Simulation summary

We ran r²SCAN+rVV10, against HSE06's band edges on a sulfur substitutional on chlorine (SCl) in MgGe2SeCl4 (P3m1) and found that its dopant acceptor level above the VBM is 0.52 eV and its depth of the deepest CTL from the closest band edge is 0.52 eV.